With PBEsol, we obtain for Si2CN4 in Aea2 a lowest optical phonon frequency at Γ (imaginary shown as negative) of 94.54 cm-1, an average high-frequency dielectric constant of 3.567 and a long-wavelength refractive index n∞ averaged over polarisation directions of 1.889.
Calculations on NiSn in P63/mmc (-1.5% uniaxial strain along [0001]) with PET-MAD-S 1.6 (machine-learned potential) yield a lowest optical phonon frequency at Γ (imaginary shown as negative) of 136.2 cm-1.
Calculations on LuAlWO6 in P312 with PET-MAD-S 1.6 (machine-learned potential) yield a lowest optical phonon frequency at Γ (imaginary shown as negative) of 103.4 cm-1.
Calculations on HfTa2Nb3C6 in P4mm with PBEsol yield a lowest optical phonon frequency at Γ (imaginary shown as negative) of 87.08 cm-1, a phonon resistivity ρph perpendicular to c at T = 300 K of 22.13 μΩ-cm, an e-ph resistivity at 300 K (I ∥ c) of 19.07 μΩ-cm, an electron-phonon coupling constant λ of 0.767 and a conduction-electron mean free path at 300 K of 4.156 nm.
With MACE-MPA-0 (machine-learned potential), we obtain for Ti3V3C5N in P4/mmm a lowest optical phonon frequency at Γ (imaginary shown as negative) of 124.7 cm-1.
With HSE06, we obtain for CrB-type NbB ([001], [010] shear strain component = +3%) a lowest optical phonon frequency at Γ (imaginary shown as negative) of 219.7 cm-1.
With PBEsol, we obtain for delafossite LaCuO2 in R-3m (-1.2% biaxial strain in the (0001) plane) a lowest optical phonon frequency at Γ (imaginary shown as negative) of 115.1 cm-1.
Calculations on InB4NAs4 in R3m ((10-10)-plane biaxial strain: -2.4%) with PBEsol yield a lowest optical phonon frequency at Γ (imaginary shown as negative) of 60.16 cm-1.
With HSE06, we obtain for alpha-WSnO4 ((100)-plane biaxial strain: +2.25%) a lowest optical phonon frequency at Γ (imaginary shown as negative) of -57.26 cm-1.
Calculations on AgSn2 in Fm-3m ((111)-plane biaxial strain: +1.6%) with r2SCAN yield a lowest optical phonon frequency at Γ (imaginary shown as negative) of 79.52 cm-1.
Calculations on C49 HfSi2 in Cmcm (+0.5% biaxial strain in the (010) plane) with r2SCAN yield a lowest optical phonon frequency at Γ (imaginary shown as negative) of 109.5 cm-1.
With rev-vdW-DF2, we obtain for As4Se3 in R-3m a lowest optical phonon frequency at Γ (imaginary shown as negative) of 36.87 cm-1.